Computed values

Compound & Space group & System & Method & Remark & Result \\
\hline
h-BN & P63/mmc & In on B's site & DFT-HSE06 & - & highest stable charge q 1 e; lowest charge state that is stable -2 e \\
zinc-blende InP & F-43m & I on P's site & r2SCAN+rVV10 with HSE06 band edges & - & highest stable charge q 2 e; lowest charge state that is stable 0.00 e \\
anatase titanium dioxide & - & interstitial K atom ($\mathrm{K_{i}}$) & DD-RSH-CAM & a lower state may be missing; this method missed its lab check & highest stable charge q 1 e; lowest charge state that is stable 0.00 e \\
alpha-alumina & - & interstitial P atom ($\mathrm{P_{i}}$) & r2SCAN with HSE06 band edges & a lower state may be missing & highest stable charge q 5 e; lowest charge state that is stable -3 e \\
2H-tungsten diselenide & - & interstitial B atom ($\mathrm{B_{i}}$) & DFT-HSE06 & a lower state may be missing; this method missed its lab check & highest stable charge q 1 e; lowest charge state that is stable -1 e \\
zinc-blende GaAs & F-43m & Na on Ga's site & DFT-HSE06 & a further charge may be stable & highest stable charge q 0.00 e; lowest charge state that is stable -2 e \\
indium nitride & - & interstitial B atom ($\mathrm{B_{i}}$) & DFT-HSE06 & a lower state may be missing; this method missed its lab check & highest stable charge q 3 e; lowest charge state that is stable 0.00 e \\
ferroelectric LiNbO3 & R3c & Mg on Nb's site & DD-RSH-CAM & a further charge may be stable & highest stable charge q 2 e; lowest charge state that is stable -3 e \\
aluminum nitride & - & La dopant on an Al site ($\mathrm{La_{Al}}$) & r2SCAN with HSE06 band edges & - & highest stable charge q 1 e; lowest charge state that is stable 0.00 e \\
zinc-blende GeSi & F-43m & interstitial Ru & DFT-HSE06 & a lower state may be missing; a charge may not be stable; this method missed its lab check & highest stable charge q 1 e; lowest charge state that is stable 0.00 e \\
zinc oxide & - & vanadium dopant on a Zn site & DFT-HSE06 & a further charge may be stable; this method missed its lab check & highest stable charge q 3 e; lowest charge state that is stable 0.00 e \\
cubic yttrium oxide & #206 & interstitial Mo atom ($\mathrm{Mo_{i}}$) & r2SCAN with HSE06 band edges & a lower state may be missing; a further charge may be stable & highest stable charge q 6 e; lowest charge state that is stable 0.00 e \\
indium gallium zinc oxide & #160 & Sb dopant on an In site ($\mathrm{Sb_{In}}$) & r2SCAN with HSE06 band edges & a further charge may be stable & highest stable charge q 2 e; lowest charge state that is stable 1 e \\
zinc-blende AlP & F-43m & interstitial Ta & r2SCAN with HSE06 band edges & a lower state may be missing; a charge may not be stable & highest stable charge q 3 e \\
3R-MoS2 & R3m & Re on Mo's site & DD-RSH-CAM & a further charge may be stable & highest stable charge q 1 e; lowest charge state that is stable 0.00 e \\
Al2SbAs & P-4m2 & interstitial Mg, an ordered alloy & DD-RSH-CAM & a lower state may be missing; a further charge may be stable; this method missed its lab check & highest stable charge q 2 e; lowest charge state that is stable 0.00 e \\